According to rVV10, a neutral F vacancy (V(F)) (site 4 of 6) in AuSb2F12 in P-1 (calculated in a cell of 30 atoms) has a mean outward shift of the defect site's first shell of neighbours of 0.067 Å and a largest shift of a host atom of 0.757 Å.